Computed values

r2SCAN meta-GGA gives Ca4FeNi2C5 (C2/m) a Pugh ratio (K/G) of 2.32, a longitudinal speed of sound of 6.11 km s⁻¹, a transverse acoustic velocity of 3.20 km s⁻¹, an average sound velocity of 3.58 km s⁻¹, a θD of 424 K and an amorphous limit of the lattice thermal conductivity of 1.1 W m⁻¹ K⁻¹.
r2SCAN meta-GGA gives Au2SrO4 (#88) a Pugh ratio (K/G) of 2.42, a longitudinal speed of sound of 4.29 km s⁻¹, a transverse acoustic velocity of 2.21 km s⁻¹, an average sound velocity of 2.48 km s⁻¹, a θD of 306 K and an amorphous limit of the lattice thermal conductivity of 0.83 W m⁻¹ K⁻¹.
r2SCAN meta-GGA predicts that Al2GaCu8 (#12) (remark: metallic, and in good metals electrons carry most of the heat) has a Pugh ratio (K/G) of 3.05, a longitudinal speed of sound of 5.21 km s⁻¹, a transverse acoustic velocity of 2.49 km s⁻¹, an average sound velocity of 2.80 km s⁻¹, a θD of 362 K and an amorphous limit of the lattice thermal conductivity of 1.1 W m⁻¹ K⁻¹.
r2SCAN meta-GGA gives Pd3La2Ge2 (#12) (remark: metallic, and in good metals electrons carry most of the heat) a Pugh ratio (K/G) of 2.92, a longitudinal speed of sound of 4.08 km s⁻¹, a transverse acoustic velocity of 1.98 km s⁻¹, an average sound velocity of 2.22 km s⁻¹, a θD of 241 K and an amorphous limit of the lattice thermal conductivity of 0.59 W m⁻¹ K⁻¹.
r2SCAN meta-GGA predicts that ZrHf3Sc2N6 (#12) (remark: metallic, and in good metals electrons carry most of the heat) has a Pugh ratio (K/G) of 1.40, a longitudinal speed of sound of 7.20 km s⁻¹, a transverse acoustic velocity of 4.36 km s⁻¹, an average sound velocity of 4.81 km s⁻¹, a θD of 634 K and an amorphous limit of the lattice thermal conductivity of 1.7 W m⁻¹ K⁻¹.
r²SCAN+rVV10 predicts that BiN2F3 (#11) has a Pugh ratio (K/G) of 1.74, a longitudinal speed of sound of 2.13 km s⁻¹, a transverse acoustic velocity of 1.21 km s⁻¹, an average sound velocity of 1.35 km s⁻¹, a θD of 155 K and an amorphous limit of the lattice thermal conductivity of 0.38 W m⁻¹ K⁻¹.
r2SCAN meta-GGA predicts that In2CoLa5 (#55) (remark: metallic, and in good metals electrons carry most of the heat) has a Pugh ratio (K/G) of 2.72, a longitudinal speed of sound of 3.05 km s⁻¹, a transverse acoustic velocity of 1.51 km s⁻¹, an average sound velocity of 1.70 km s⁻¹, a θD of 160 K and an amorphous limit of the lattice thermal conductivity of 0.34 W m⁻¹ K⁻¹.
r2SCAN meta-GGA predicts that Mg2As2O7·2H2O (P21/c) has a Pugh ratio (K/G) of 1.60, a longitudinal speed of sound of 5.79 km s⁻¹, a transverse acoustic velocity of 3.38 km s⁻¹, an average sound velocity of 3.74 km s⁻¹, a θD of 513 K and an amorphous limit of the lattice thermal conductivity of 1.5 W m⁻¹ K⁻¹.
r2SCAN meta-GGA gives Y2OSe2 (#72) a Pugh ratio (K/G) of 2.29, a longitudinal speed of sound of 5.00 km s⁻¹, a transverse acoustic velocity of 2.63 km s⁻¹, an average sound velocity of 2.94 km s⁻¹, a θD of 315 K and an amorphous limit of the lattice thermal conductivity of 0.74 W m⁻¹ K⁻¹.
r2SCAN meta-GGA gives Pd2Ba2Si (#43) (remark: metallic, and in good metals electrons carry most of the heat) a Pugh ratio (K/G) of 2.87, a longitudinal speed of sound of 3.27 km s⁻¹, a transverse acoustic velocity of 1.60 km s⁻¹, an average sound velocity of 1.79 km s⁻¹, a θD of 180 K and an amorphous limit of the lattice thermal conductivity of 0.41 W m⁻¹ K⁻¹.
r2SCAN meta-GGA predicts that LaAgO3 (Pbcm) has a Pugh ratio (K/G) of 2.28, a longitudinal speed of sound of 5.24 km s⁻¹, a transverse acoustic velocity of 2.75 km s⁻¹, an average sound velocity of 3.08 km s⁻¹, a θD of 372 K and an amorphous limit of the lattice thermal conductivity of 0.98 W m⁻¹ K⁻¹.
r²SCAN+U+rVV10 gives Fe2Cs6O5 (#12) a Pugh ratio (K/G) of 2.95, a longitudinal speed of sound of 3.12 km s⁻¹, a transverse acoustic velocity of 1.51 km s⁻¹, an average sound velocity of 1.69 km s⁻¹, a θD of 172 K and an amorphous limit of the lattice thermal conductivity of 0.40 W m⁻¹ K⁻¹.
r2SCAN meta-GGA predicts that Mn2Cu3Sr4O4S4 (#72) (remark: metallic, and in good metals electrons carry most of the heat) has a Pugh ratio (K/G) of 1.67, a longitudinal speed of sound of 5.72 km s⁻¹, a transverse acoustic velocity of 3.30 km s⁻¹, an average sound velocity of 3.66 km s⁻¹, a θD of 432 K and an amorphous limit of the lattice thermal conductivity of 1.1 W m⁻¹ K⁻¹.
r2SCAN meta-GGA gives Ba2Ag3Ga (Imm2) (remark: metallic, and in good metals electrons carry most of the heat) a Pugh ratio (K/G) of 3.01, a longitudinal speed of sound of 2.92 km s⁻¹, a transverse acoustic velocity of 1.40 km s⁻¹, an average sound velocity of 1.58 km s⁻¹, a θD of 152 K and an amorphous limit of the lattice thermal conductivity of 0.33 W m⁻¹ K⁻¹.
r2SCAN meta-GGA gives Hf4C2BiAs (#187) (remark: metallic, and in good metals electrons carry most of the heat) a Pugh ratio (K/G) of 1.82, a longitudinal speed of sound of 4.58 km s⁻¹, a transverse acoustic velocity of 2.58 km s⁻¹, an average sound velocity of 2.87 km s⁻¹, a θD of 332 K and an amorphous limit of the lattice thermal conductivity of 0.82 W m⁻¹ K⁻¹.
r2SCAN meta-GGA predicts that BaC2O2N2 (#167) has a Pugh ratio (K/G) of 4.02, a longitudinal speed of sound of 4.24 km s⁻¹, a transverse acoustic velocity of 1.83 km s⁻¹, an average sound velocity of 2.07 km s⁻¹, a θD of 255 K and an amorphous limit of the lattice thermal conductivity of 0.75 W m⁻¹ K⁻¹.